We ran r2SCAN on Li3RhO4 [Cmmm] (+2% biaxial strain in the (010) plane) and found that its total magnetic moment per atom is 0.0 μ_B/atom.